First-principles data

- vanadium monoxide (Pmmn), start: HSE06: spin-polarised G₀W₀@HSE06 height of the lowest empty d state above the conduction band bottom from one-shot GW on top of HSE06 0.42 eV
- B3O4F (Cmc21): r2SCAN mean atomic volume 12.6 Å³ per atom
- CsY5CoI8 (P4/m): PET-OMat, harmonic, on a structure that the potential relaxed and DFT didn't frequency of the softest zone-centre optic mode with a machine-learning interatomic potential (negative when imaginary) 24 cm-1, highest zone-centre mode wavenumber from an ML force field neglecting LO/TO splitting 245 cm-1, minimum phonon frequency over cell-doubling q-points with a machine-learned interatomic potential (negative values denote imaginary frequencies) 18 cm-1, largest imaginary phonon frequency from a machine-learning potential (given as negative, 0 if none) 0 cm-1, maximum phonon frequency (machine-learning potential) 250 cm-1, ⟨ωph⟩ (ML potential) 89 cm-1
- MgMnAlH6 (F-43m): r2SCAN crystal density 3.12 g/cm^3, E_hull (compound itself excluded from the hull) 15 meV atom⁻¹, cohesive energy (E_coh) 2.66 eV per atom